DFT results

When a sheet of TaNbMo<sub>2</sub>O<sub>11</sub> (space group No. 160) (thickness 1 layer) is calculated with LDA (remark: doubtful: it includes the strain energy of another functional's geometry), the formation energy from the elements is -2.58 eV/atom.
When lithium nitrate (space group R-3c, No. 167) is calculated with r2SCAN (remark: doubtful: it includes the strain energy of another functional's geometry), the formation energy from the elements is -1.04 eV/atom. In the lab, it shows a formation enthalpy of -482.3 kJ/mol (trigonal, 298 K).
We ran SevenNet-0 (machine-learned potential) on Mg<sub>3</sub>ZnSi<sub>4</sub>O<sub>12</sub> (space group No. 5) and found that its formation energy from the elements is -2.68 eV/atom.
When rocksalt rubidium hydride (space group No. 225) is calculated with revPBE+D3(BJ), the formation energy from the elements is -0.38 eV/atom. Experimentally, it has a formation enthalpy of -52.3 kJ/mol (single crystal, 298 K).
We ran SevenNet-l3i5 (machine-learned potential) on LiTiO<sub>2</sub> (space group No. 141) and found that its formation energy from the elements is -2.63 eV/atom.
We ran PET-OMat-S (machine-learned potential) on ordered Si<sub>1.5</sub>Ge<sub>0.5</sub>C (space group No. 5) and found that its formation energy from the elements is 0.20 eV/atom.
When a sheet of ScCl<sub>3</sub> (scandium chloride) is calculated with MACE-MPA-0 (machine-learned potential), the formation energy from the elements is -2.25 eV/atom.
We ran PBEsol on HfTi<sub>3</sub>Si<sub>2</sub>Ge<sub>2</sub> (space group No. 69) and found that its formation energy from the elements is -0.54 eV/atom.
We ran PBE on La7RuPdTe2 (space group Cm) (remark: doubtful: it includes the strain energy of another functional's geometry) and found that its formation energy from the elements is -0.71 eV/atom.
When BaSnGe<sub>2</sub> (space group No. 63) is calculated with PBE (remark: doubtful: it includes the strain energy of another functional's geometry), the formation energy from the elements is -0.34 eV/atom.
We ran rSCAN on Ca<sub>3</sub>ZnF<sub>8</sub> (space group No. 221) (remark: doubtful: it includes the strain energy of another functional's geometry) and found that its formation energy from the elements is -3.80 eV/atom.
When A15 Ta<sub>3</sub>Sb is calculated with PBE, the formation energy from the elements is -0.09 eV/atom.
We ran PBEsol on NiCu (space group No. 187) and found that its formation energy from the elements is 0.03 eV/atom.
We ran PBE on a sheet of Zr3SeS5 (remark: doubtful: it includes the strain energy of another functional's geometry) and found that its formation energy from the elements is -1.51 eV/atom.
We ran PBEsol on CdMgZn<sub>2</sub>O<sub>4</sub> (space group No. 38) and found that its formation energy from the elements is -1.63 eV/atom.
When In2AlP2As (space group Cm) is calculated with PET-OMAD-S (machine-learned potential), the formation energy from the elements is -0.29 eV/atom.
When YCl<sub>3</sub> (yttrium chloride) (space group No. 12) is calculated with r2SCAN (remark: doubtful: it includes the strain energy of another functional's geometry), the formation energy from the elements is -2.63 eV/atom. Experiment gives it a formation enthalpy of -935.9 kJ/mol, or -2.425 eV/atom (298 K).
When a sheet of In2GaTe4 (space group P3m1) (1 layer) is calculated with PBE+rVV10L (remark: doubtful: it includes the strain energy of another functional's geometry), the formation energy from the elements is -0.17 eV/atom.
When YInGa2Al2N6 (space group Cm) is calculated with r2SCAN (remark: doubtful: it includes the strain energy of another functional's geometry), the formation energy from the elements is -0.90 eV/atom.
We ran MACE-MPA-0 (machine-learned potential) on tetragonal rutile tin dioxide and found that its formation energy from the elements is -1.82 eV/atom. Measurements on SnO2 (P42/mnm) find a formation enthalpy of -580.7 kJ/mol, or -2.006 eV/atom (tetragonal, 298 K).
We ran r2SCAN on NiCuZn<sub>2</sub> (space group No. 47) (remark: doubtful: it includes the strain energy of another functional's geometry) and found that its formation energy from the elements is -0.17 eV/atom.
We ran PBE on KNaTa<sub>2</sub>O<sub>6</sub> (space group No. 146) and found that its formation energy from the elements is -2.63 eV/atom.
When TiBiSc2O6 (space group R3) is calculated with WC (remark: doubtful: it includes the strain energy of another functional's geometry), the formation energy from the elements is -2.80 eV/atom.
When ilmenite-type lithium tantalate is calculated with PBEsol, the formation energy from the elements is -2.72 eV/atom. As measured, LiTaO3 (hexagonal, R3c) has a formation enthalpy of -1419.2 kJ/mol (298 K).